First-principles data

Compound; Symmetry; System; Theory; Remark; Result; experiment
Sc3Zr2Mo4C9; #166; spin-orbit: if heavy; anisotropic Eliashberg theory in r²SCAN; -; r2SCAN superconducting critical temperature from the anisotropic Eliashberg equations with any spin–orbit coupling (SOC) correction applied 29.0 K; -
wolframite-type FeVO4; #13; -; r²SCAN+U, with HSE06's ε∞; -; static dielectric constant 37.3; -
BaV2Si4O12; C2/m; temperature: 300; r²SCAN+U; without scattering by spins; "lattice thermal conductivity along the most conductive direction at 300 K (BTE, r2SCAN+U) 7.96 W/(m K); average lattice thermal conductivity of the isotopically pure crystal at 300 K (BTE, r2SCAN+U) 5.86 W/(m K); lattice thermal conductivity along the a axis at 300 K from the Boltzmann transport equation with r2SCAN+U 7.18 W/(m K); r2SCAN+U phonon thermal conductivity in the b direction at 300 K from the Boltzmann transport equation 7.96 W/(m K); lattice thermal conductivity along the c axis at 300 K (BTE, r2SCAN+U) 2.46 W/(m K)"; -
Ti5O4N3; C2/m; -; r²SCAN; -; net magnetization 0.00 μ_B/atom; -
Zr3RuC; P4/mmm; (111) surface; GGA-PBEsol; -; specific surface energy 1.98 J m-2; -
PaMnCSb; P4/nmm; -; r²SCAN; -; "crystallographic density Dx 8.69 g/cm^3; signed distance to the hull of all other phases (positive above) -46 meV atom⁻¹; cohesive energy 5.39 eV per atom"; -
CeHfO4; #88; -; r²SCAN; -; computed energy band gap 2.20 eV; -
MnGeO4; Pmn21; (001) surface; r²SCAN; -; specific surface energy 1.32 J m-2; -
Mo3Ir; Pm-3n; -; GGA-PBEsol; -; incompressibility 307 GPa; -
Na2Ca2Bi3; #199; -; r²SCAN; -; net magnetization 0.00 μ_B/atom; -
Ba4Sr4PbFe4Hf2O16Br6; #115; -; r²SCAN+U; -; "maximum local magnetic moment 3.82 μB; magnetisation μ0M 0.00 T; energy advantage of parallel spin alignment over the best alternative arrangement -167 meV per magnetic atom"; -
BeTe; #136; -; r²SCAN; -; "crystallographic density Dx 4.76 g/cm^3; signed distance to the hull of all other phases (positive above) 69 meV atom⁻¹; cohesive energy 3.43 eV per atom"; BeTe (F-43m): density = 5.09 g/cm³, cohesive energy = 661 kJ/mol (heats of formation)
Ta2O3Cl3; #38; -; HSEsol; -; heat of formation -2.25 eV per atom; -
SrAl2O4; #4; temperature: 600; Boltzmann equation in PET-MAD, on a structure that the potential relaxed and DFT didn't; -; "average κL at 600 K (MLIP, BTE) 1.71 W/(m K); highest principal lattice thermal conductivity at 600 K from the Peierls–Boltzmann equation with a machine-learned force field 2.02 W/(m K); smallest principal value of the MLIP-based BTE lattice thermal conductivity tensor at 600 K 1.47 W/(m K); κL,max/κL,min at 600 K (MLIP, BTE) 1.37; average isotopically pure lattice thermal conductivity at 600 K (BTE, machine-learning potential) 1.71 W/(m K); average phonon broadening relative to mode frequency at 600 K from the BTE with a machine-learning force field 4.70 %"; -
NaMg3NbAs4; #215; temperature: 300; Boltzmann equation in r²SCAN; -; "mean κ_lat at T = 300 K obtained by solving the phonon Boltzmann equation with r2SCAN force constants 5.12 W/(m K); smallest eigenvalue of the κL tensor at 300 K (r2SCAN-BTE) 5.12 W/(m K); r2SCAN Boltzmann-transport lattice thermal conductivity anisotropy (highest/lowest direction) at 300 K 1.00; mean relative phonon linewidth at 300 K (BTE, r2SCAN) 2.07 %; r2SCAN BTE coherent share of κ_lat at 300 K 2.49 %"; -
SnICl; Pmn21; -; rev-vdW-DF2; -; "crystallographic density Dx 4.66 g/cm^3; signed distance to the hull of all other phases (positive above) 37 meV atom⁻¹"; -